DFT results

According to r²SCAN+rVV10 with HSE06 band edges, Te on the As site in Ba2GeAs2 [P21/c] (4e Wyckoff site, (x, y, z) = (0.24, 0.1, 0.67)) has an unpaired electron count at charge +1 of 0.00, an unpaired electron count at charge 0 of 1 and an unpaired electron count at charge -1 of 0.00. At the r²SCAN with HSE06 band edges level, Cu on the Si site in Cu2SiS3 [Cmc21] (remark: further charges may be stable) shows an unpaired electron count at charge 0 of 1, an unpaired electron count at charge -1 of 0.00, an unpaired electron count at charge -2 of 1 and an unpaired electron count at charge -3 of 0.00.